First-principles data

Al$_{5}$CoZr [P4/mmm]; PBEsol (remark: without LO-TO splitting); highest Γ-point phonon frequency: 390 1/cm